Computed values

At the r²SCAN level, VCoAs(001) in Pnma, no. 62 (3.4 Å slab) shows a density of states within about 0.2 eV of the Fermi energy of 0.975 states/eV per atom, a spin polarization P close to the Fermi level of -9.57 % and a maximum atom-resolved spin moment of 1.260 μ_B. At the AM05 level, RuBiSb(010) in P21/c, no. 14 (10.2 Å slab) shows a WF of 4.29 eV. At the HSE level, Cd3ZnS2Se2(010) in Amm2, no. 38 (10.5 Å slab) shows a valence band maximum below the vacuum level of 5.59 eV. At the HSE level, the (11-20) surface of Cs4KH5 in R-3m (8.6 Å film) shows a valence band maximum below the vacuum level of 3.63 eV. At the DFT-LDA level, a substitutional Cu impurity at the Ni site in SrNi2Ge in P63/mmc, no. 194 (substitution level 1/16) (remark: doubtful: it includes the strain energy of another functional's geometry) shows a ΔE_sub of 0.30 eV. According to r2SCAN+D3(BJ), a substitutional Cs impurity at the Ba site (7-fold site) in Ba3VO6 in Cmc21, no. 36 (dopant: Cs, 8.33%) has a theoretical largest gap near EF of 1.557 eV and a theoretical HOMO-LUMO gap of 0.140 eV. At the r2SCAN+D3(BJ) level, CuCl4 in C2/m, no. 12 shows a mean Cu–neighbor distance (4 nearest neighbors) of 2.248 Å. According to vdW-DF-cx, Ga5Al7(100) in C2/m, no. 12 (6.6 Å slab) has a WF of 4.19 eV.